Calculated properties

- HfNbRuZn (space group I4/mmm, tetragonal), shear strain of +3.38% between the [001] and [110] directions: optB86b-vdW electronic density of states near the Fermi level (within about 0.2 eV) 0.767 states/eV per atom, strain energy Es 3.581 meV/atom, τ_shear 2.132 GPa
- ordered Cs0.5Li0.5H (space group R3m, rhombohedral): optB88-vdW mean atomic volume 20 A^3/atom
- Cu3TaS2Te2 (space group Cmm2, orthorhombic): r2SCAN unit cell dimension a 7.975 Å, b lattice parameter 8.298 Å, c 5.691 Å, theoretical density 6.093 g/cm3, average nearest-neighbor distance ⟨dNN⟩ 2.396 Å, shortest S–neighbor distance in the first coordination shell 2.305 Å
- ordered BeS0.2Te0.8 (space group R3m, rhombohedral), under biaxial strain of +1% in the (10-10) plane: r2SCAN theoretical smallest direct gap 2.237 eV
- GaAl2PAs2 (space group P3m1, trigonal), under 1 GPa pressure: r2SCAN (remark: without LO-TO splitting) highest phonon wavenumber at q = 0 (without LO–TO splitting) 434 cm⁻¹
- Ga4Al3N5P2 (space group Cm): LDA theoretical bandgap 0.0 eV
- HfPtNiAl (space group F-43m): MS-PBEl electronic density of states near the Fermi level (within about 0.2 eV) 0.600 states/eV per atom, average Fermi velocity 4.625 10⁵ m/s
- Ra2Cu4AsP3 (space group Amm2, orthorhombic): r2SCAN+rVV10 theoretical bandgap 0.0 eV
- Hf2Nb5 (space group R-3m): r2SCAN+SOC electronic density of states near the Fermi level (within about 0.2 eV) 1.388 states/eV per atom
- Co8N (space group Fm-3m, cubic): PBEsol+DMFT max. long-lived d moment (PM state) 1.295 μ_B, largest equal-time local magnetic moment of any d shell 1.782 μ_B, mass enhancement factor 2.586
- Zr2S2SeTe (space group P3m1, trigonal): PBEsol (remark: doubtful: it includes the strain energy of another functional's geometry) E_f -1.3 eV per atom
- Ti6Nb3NiPd2 (space group Cmmm, orthorhombic), shear strain of +2.25% between the [100] and [001] directions: PBEsol (remark: without LO-TO splitting) highest phonon wavenumber at q = 0 (without LO–TO splitting) 272 cm⁻¹
- W2GeC (space group P63/mmc): vdW-DF2 theoretical bandgap 0.0 eV
- Ir2Rh2Cu (space group Cm, monoclinic), under 5 GPa pressure: PBEsol mean atomic volume 13 A^3/atom
- ordered Ta1.5Nb0.5Cr (space group P4/mmm, tetragonal): HISS (remark: doubtful: the k-mesh, or the interpolation on it, may be too coarse) lowest zone-center optical phonon frequency (negative if imaginary) -50.57 cm⁻¹
- EuAg2GaGe (space group I4mm, tetragonal): HSE06 theoretical bandgap 0.0 eV
- CuAlGe (space group F-43m, cubic): PET-OMAD-S (machine-learned potential) (remark: without LO-TO splitting) highest phonon wavenumber at q = 0 (without LO–TO splitting) 268 cm⁻¹
- Cd2HgSTe2 (space group I-4m2, tetragonal): LDA E_f -0.3 eV per atom
- AcSCl (space group F-43m, cubic), under biaxial strain of +1% in the (111) plane: r2SCAN strain energy Es 1.319 meV/atom, mean in-plane stress (negative in compression) 0.717 GPa
- CsAgF5 (space group C2/m): PBEsol E_f -1.6 eV per atom
- Al2NP (space group P3m1, trigonal): LDA (remark: doubtful: it includes the strain energy of another functional's geometry) E_f -0.8 eV per atom
- Sc5AlN6 (space group P2/m, monoclinic): optPBE-vdW E_f -1.9 eV per atom
- TiNbSn2As2 (space group P4mm): r2SCAN (remark: without LO-TO splitting) highest phonon wavenumber at q = 0 (without LO–TO splitting) 276 cm⁻¹
- Li2HfZn2In (space group I4/mmm): optB86b-vdW (remark: doubtful: it includes the strain energy of another functional's geometry) E_f -0.2 eV per atom